Computed values

Formula & Symmetry & Method & Result & experiment \\
\hline
iseite (Mn2Mo3O8) & - & DFT-r2SCAN & ρ 5.90 g cm⁻³; energy relative to competing phases -54 meV/atom; atomisation energy per atom 5.65 eV/atom & density = 5.75 g/cm³ (pycnometry) \\
PtZnGa & Pnma & DFT-r2SCAN & ρ 11.99 g cm⁻³; energy relative to competing phases 18 meV/atom; atomisation energy per atom 3.88 eV/atom; density of states at the Fermi level 0.23 per eV per atom & - \\